AuCu4 (I4/m) by r2SCAN → lowest zone-centre optic mode frequency (negative when imaginary) 117.5 cm-1
indium sesquioxide (In2O3) (P63/mmc) by MACE-MPA-0 (machine-learned potential) → lowest zone-centre optic mode frequency (negative when imaginary) 65.81 cm-1
NaCuF2 (R-3m) by SevenNet-l3i5 (machine-learned potential) → lowest zone-centre optic mode frequency (negative when imaginary) 117.7 cm-1
wurtzite magnesium telluride, +1.5% (0001) biaxial strain, out-of-plane dimension fixed by WC → lowest zone-centre optic mode frequency (negative when imaginary) 38.72 cm-1
InGaNAs (R3m), (0001) biaxial strain, ε = -2% by r2SCAN → lowest zone-centre optic mode frequency (negative when imaginary) 33.25 cm-1
anti-CdI2-type dititanium oxide by PET-OMat-S (machine-learned potential) → lowest zone-centre optic mode frequency (negative when imaginary) 152.3 cm-1
Al7PAs5Sb (R3m) by PET-OMat-S (machine-learned potential) → lowest zone-centre optic mode frequency (negative when imaginary) 36.33 cm-1, average lattice thermal conductivity at room temperature 27.86 W/m-K, κL perpendicular to c at room temperature 33.49 W/m-K, phonon thermal conductivity along the c-axis at room temperature 16.60 W/m-K, average κL at room temperature (isotopically pure) 28.00 W/m-K
Cd2Zn4S2TeSe3 (C2) by SevenNet-l3i5+D3(BJ) (machine-learned potential) → lowest zone-centre optic mode frequency (negative when imaginary) 42.97 cm-1
TaNb2Au6 (R-3m), at 4 GPa by PBEsol → lowest zone-centre optic mode frequency (negative when imaginary) 53.89 cm-1
ScTlGeI6 (P312) by PBEsol → lowest zone-centre optic mode frequency (negative when imaginary) 17.23 cm-1, average ε∞ 6.289, mean long-wavelength refractive index 2.508
La2PdCuGe2 (P-6m2), at p = 6 GPa by rev-vdW-DF2 (remark: doubtful: the pseudopotential, basis or grid may have caused an error) → lowest zone-centre optic mode frequency (negative when imaginary) -67.00 cm-1
Cu2InGaSe4 (I-42m) by PBEsol → lowest zone-centre optic mode frequency (negative when imaginary) 54.59 cm-1